First-principles data

Q: What does DFT-r2SCAN give for a CSe$_{4}$Y$_{5}$(310) slab in No. 87?
A: The surface energy per unit area is 0.67 J m⁻².

Task: estimate the DFT-r2SCAN result for a Br$_{2}$SSi(110) slab in No. 15.
Answer: surface energy per unit area 0.03 J m⁻²

Task: estimate the DFT-r2SCAN result for the (11-20) surface of NbN in P-62m.
Answer: surface energy per unit area 2.82 J m⁻²

Q: What does DFT-r2SCAN give for the (101) surface of Sc2GeSe in I41/amd?
A: The surface energy per unit area is 0.95 J m⁻².

Q: What does DFT-r2SCAN give for a MgOsRuW(210) slab in No. 216?
A: The surface energy per unit area is 3.11 J m⁻².

Q: What does DFT-r2SCAN give for the (21-30) surface of TiNbMo in P3m1?
A: The surface energy per unit area is 2.51 J m⁻².

Q: What does r²SCAN+rVV10 give for an Ag$_{2}$SnTe$_{3}$(011) slab in No. 44?
A: The surface energy per unit area is 0.35 J m⁻².

Task: estimate the DFT-r2SCAN result for an Ir$_{4}$Sn$_{5}$(112) slab in No. 116.
Answer: surface energy per unit area 1.35 J m⁻²

Q: What does DFT-r2SCAN give for a CaGa$_{3}$NiSc(001) slab in No. 119 (non-spin-polarized)?
A: The surface energy per unit area is 0.48 J m⁻².

Q: What does DFT-r2SCAN give for the (001) surface of ZrPd2Pt in Cmcm?
A: The surface energy per unit area is 1.77 J m⁻².

Q: What does DFT-r2SCAN give for a KO$_{6}$TaTe(011) slab in No. 74?
A: The surface energy per unit area is 0.94 J m⁻².

Q: What does DFT-r2SCAN give for the (11-23) surface of Sr3SnSeS3 in R3m?
A: The surface energy per unit area is 0.58 J m⁻².

Q: What does DFT-r2SCAN give for an InNb$_{2}$O$_{6}$Sr(211) slab in No. 225?
A: The surface energy per unit area is 0.90 J m⁻².

Task: estimate the DFT-r2SCAN result for the (111) surface of Y4NiS3 in P2/c (no spin).
Answer: surface energy per unit area 1.03 J m⁻²

Task: estimate the DFT-r2SCAN result for a Fe$_{3}$MnSi$_{4}$(11$\bar{2}$3) slab in No. 146.
Answer: surface energy per unit area 1.97 J m⁻²

Q: What does DFT-r2SCAN give for an ordered In$_{0.25}$Al$_{0.75}$N(100) slab in No. 31?
A: The surface energy per unit area is 2.17 J m⁻².

Task: estimate the DFT-r2SCAN result for a Ga$_{3}$Ge$_{4}$Pt$_{3}$(110) slab in No. 229.
Answer: surface energy per unit area 0.80 J m⁻²

Task: estimate the DFT-PBEsol result for a GaNi$_{2}$Si(10$\bar{1}$) slab in No. 11 (non-spin-polarized).
Answer: surface energy per unit area 1.86 J m⁻²

Q: What does DFT-r2SCAN give for a Hf$_{3}$O$_{6}$Sc(001) slab in No. 35?
A: The surface energy per unit area is 1.43 J m⁻².

Task: estimate the r²SCAN+rVV10 result for the (110) surface of La3CS2 in I4/mmm.
Answer: surface energy per unit area 0.66 J m⁻²

Q: What does DFT-r2SCAN give for an AlGaNbZn(112) slab in No. 119?
A: The surface energy per unit area is 1.66 J m⁻².

Q: What does DFT-r2SCAN give for the (0001) surface of Ta3In2C2 in P-3m1?
A: The surface energy per unit area is 1.03 J m⁻².

Q: What does DFT-r2SCAN give for the (011) surface of Ac3CBi in Pnma?
A: The surface energy per unit area is 0.58 J m⁻².

Q: What does DFT-r2SCAN give for a Cu$_{2}$MgSi$_{2}$(103) slab in No. 139?
A: The surface energy per unit area is 1.17 J m⁻².

Q: What does r²SCAN+rVV10 give for an AlMoO$_{6}$Ta(100) slab in No. 14?
A: The surface energy per unit area is 1.92 J m⁻².

Q: What does DFT-r2SCAN give for an Ir$_{4}$Pb$_{2}$Y$_{3}$(001) slab in No. 139?
A: The surface energy per unit area is 0.17 J m⁻².

Q: What does r²SCAN+rVV10 give for an In$_{8}$NiSe$_{6}$(120) slab in No. 58 (non-spin-polarized)?
A: The surface energy per unit area is 0.47 J m⁻².

Task: estimate the DFT-r2SCAN result for an AlGaO$_{3}$(112) slab in No. 33.
Answer: surface energy per unit area 1.65 J m⁻²

Q: What does DFT-r2SCAN give for a C$_{2}$MoTi(10$\bar{1}$3) slab in No. 194?
A: The surface energy per unit area is 2.83 J m⁻².

Q: What does DFT-PBEsol give for a Ca$_{3}$CsO(001) slab in No. 99?
A: The surface energy per unit area is 0.08 J m⁻².

Q: What does DFT-r2SCAN give for a CoPd$_{5}$Ti$_{2}$(112) slab in No. 47?
A: The surface energy per unit area is 1.80 J m⁻².

Task: estimate the DFT-r2SCAN result for an Ac$_{3}$Cu$_{4}$Si$_{4}$(111) slab in No. 115.
Answer: surface energy per unit area 1.09 J m⁻²